Simulation summary

crystal; space group; method; remark; wavenumber of the lowest-lying optical phonon at the Brillouin zone centre (negative if imaginary) [cm^-1]
Ba1 Fe2 S6 Sr1; Fm-3m, No. 225; DFT (PBEsol); -; -96.18
Cr1 La1 Si2; Cmcm, No. 63; DFT (r2SCAN); not the ground state; 93.76